Simulation summary

Within DFT-r2SCAN, a substitutional Ge impurity at the In site (Ge<sub>In</sub>) (site 2 of 3) in a sheet of GaIn<sub>5</sub>S<sub>6</sub> (1-in-15 replacement) (remark: doubtful) is found to have a M<sub>tot</sub> per cell of 0.500 μ_B and a largest local spin magnetic moment μ<sub>spin</sub> of 0.072 μ_B.
A neutral Ga vacancy (V<sub>Ga</sub>) (next to 1 Ga, 2 S and 1 Se) in a sheet of ordered GaSe<sub>0.5</sub>S<sub>0.5</sub> (36 atoms/cell) was studied in DFT-PBE, where its M<sub>tot</sub> per cell equals 1 μ_B and its largest local spin magnetic moment μ<sub>spin</sub> equals 0.133 μ_B.
A substitutional Pb impurity at the As site (Pb<sub>As</sub>) (site 1 of 2) in rhombohedral As<sub>2</sub>Br<sub>3</sub>Cu<sub>6</sub>P<sub>3</sub> [#146] (1-in-4 replacement) was studied in DFT-PBE (remark: doubtful), where its M<sub>tot</sub> per cell equals 0.366 μ_B and its largest local spin magnetic moment μ<sub>spin</sub> equals 0.023 μ_B.
A substitutional N impurity at the O site (N<sub>O</sub>) (next to 3 In and 1 Zn) in tetragonal CdIn<sub>4</sub>O<sub>8</sub>Zn [#119] (1-in-16 replacement) was studied in TPSS, where its M<sub>tot</sub> per cell equals 1 μ_B and its largest local spin magnetic moment μ<sub>spin</sub> equals 0.493 μ_B.
Within DFT-PBE, C substituting for N (next to 2 Ge and 1 Si) in Ge3Si3N8 [R3] (1 in 16) is found to have a M<sub>tot</sub> per cell of 1 μ_B and a largest local spin magnetic moment μ<sub>spin</sub> of 0.235 μ_B.
In substituting for Sn (site 2 of 2) in SnSiO4 [P2] (1 in 6) was studied in DFT-PBEsol, where its M<sub>tot</sub> per cell equals 1 μ_B and its largest local spin magnetic moment μ<sub>spin</sub> equals 0.106 μ_B.
Br substituting for Se (next to 3 Be and 1 Zn) in BeZnSe2 [P3m1] (1 in 18) was studied in DFT-PBE (remark: doubtful), where its M<sub>tot</sub> per cell equals 0.201 μ_B and its largest local spin magnetic moment μ<sub>spin</sub> equals 0.009 μ_B.
Within AM05, a substitutional B impurity at the C site (B<sub>C</sub>) in trigonal C<sub>2</sub>Na<sub>2</sub>Pd [#164] (16.7% B-doped, at a (0001) biaxial strain of -1.2% (ordered structure's axes)) (remark: doubtful) is found to have a M<sub>tot</sub> per cell of 0.235 μ_B and a largest local spin magnetic moment μ<sub>spin</sub> of 0.054 μ_B.
A neutral Se vacancy (V<sub>Se</sub>) in trigonal S<sub>3</sub>SeSnZr [#156] (24 atoms/cell) was studied in DFT (LDA) (remark: doubtful: the moment doesn't fit the electron count, so bands are partly filled on this k-mesh), where its M<sub>tot</sub> per cell equals 1.042 μ_B and its largest local spin magnetic moment μ<sub>spin</sub> equals 0.295 μ_B.
A neutral native O interstitial (O<sub>i</sub>) in Ruddlesden-Popper MnO<sub>4</sub>Sr<sub>2</sub> (28 atoms/cell) was studied in DFT-PBE, where its M<sub>tot</sub> per cell equals 0.000 μ_B and its largest local spin magnetic moment μ<sub>spin</sub> equals 2.515 μ_B.
Within B3LYP, a substitutional As impurity at the Se site (As<sub>Se</sub>) (next to 1 Hg and 3 Mg) in rhombohedral ordered Mg<sub>0.5</sub>Hg<sub>0.5</sub>Se [#160] (25% As doping) (remark: doubtful) is found to have a M<sub>tot</sub> per cell of 0.000 μ_B and a largest local spin magnetic moment μ<sub>spin</sub> of 0.000 μ_B.
A neutral Sc vacancy (V<sub>Sc</sub>) in tetragonal O<sub>2</sub>Sc<sub>2</sub>Se [#139] (45 atoms/cell) was studied in revPBE (remark: doubtful), where its M<sub>tot</sub> per cell equals 0.164 μ_B and its largest local spin magnetic moment μ<sub>spin</sub> equals 0.028 μ_B.
Neutral Cr on the Mn site (Cr<sub>Mn</sub>) in cubic Cr<sub>2</sub>MnS<sub>4</sub> [#227] (28 atoms/cell) was studied in DFT-PBEsol, where its M<sub>tot</sub> per cell equals 5 μ_B and its largest local spin magnetic moment μ<sub>spin</sub> equals 3.873 μ_B.
Au substituting for Zn in AlGaZnO4 [Imma] (1 in 4) was studied in DFT-r2SCAN, where its M<sub>tot</sub> per cell equals 1 μ_B and its largest local spin magnetic moment μ<sub>spin</sub> equals 0.407 μ_B.
A neutral Te vacancy (V<sub>Te</sub>) (next to 3 Bi) in a sheet of Bi<sub>2</sub>MnTe<sub>4</sub> (28 atoms/cell) was studied in DFT-r2SCAN, where its M<sub>tot</sub> per cell equals 20 μ_B and its largest local spin magnetic moment μ<sub>spin</sub> equals 4.229 μ_B.
Within DFT-PBE, a neutral H vacancy in monoclinic NaOH [P21/m] (24-atom cell) is found to have a M<sub>tot</sub> per cell of 1 μ_B and a largest local spin magnetic moment μ<sub>spin</sub> of 0.458 μ_B.